First-principles data

Within optB88-vdW//rev-vdW-DF2, an adlayer of CH$_3$CH(CH$_2$)CH$_3$ on the Al-terminated (110) facet of ZrAl$_3$ in the D0₂₃ structure (1.47 nm² cell) (remark: not checked against measurements; the surface itself rearranges; may be far too high, as forms that rebuild the surface were set aside) is found to have a mean formation energy per adsorbate (6.1 per nm², against CH4(g) and H2(g)) of 2.76 eV. Within rev-vdW-DF2, an adlayer of Me-amd on Al/Cu-terminated θ-CuAl2(101) (1.41 nm² cell, Me-amd: N,N'-dimethylacetamidinate) (remark: not checked against measurements; the surface itself rearranges; may be far too high, as forms that rebuild the surface were set aside) is found to have a mean formation energy per adsorbate (5.0 per nm², against CH4(g), NH3(g) and H2(g)) of 4.32 eV.